Q: What does PBEsol give for ordered Mg$_{0.75}$Zn$_{0.25}$Te in P-43m, #215?
A: The formation energy is -0.70 eV/atom.

Task: estimate the PET-OMAD-S (machine-learned potential) result for AlIn$_{2}$PSb$_{2}$ in I-4m2, #119.
Answer: formation energy -0.11 eV/atom